bare, unpassivated (10$\bar{1}$0) GaN, C atom (bonded to O and 2 C) of intact adsorbed acetylacetone (enol), 1.01 nm⁻² coverage by HSE06 ΔSCF on r²SCAN+rVV10 geometries (remark: not checked against measurements; at best metastable, as a reacted form is lower; less sure, as electrons probably drifted into a level that the hole pulls down) → C 1s core-electron binding energy shift (ΔCEBE) relative to C attached to O and 2 C in gas-phase 2,4-pentanedione, with bond lengths to heavy atoms of 1.25, 1.43 and 1.50 Å -0.96 eV
α-cristobalite SiO2(101) with 4.9 single silanols per nm², reaction O-H* + Co(EtCp)2 → O-Co(EtCp)* + EtCpH (first ligand exchange), 1.63 nm² cell by rev-vdW-DF2//r²SCAN+rVV10 (remark: not checked against measurements) → adsorption energy before reaction (negative if bound) -0.80 eV, energy of reaction from isolated reactants to adsorbed products, before any product desorbs -0.07 eV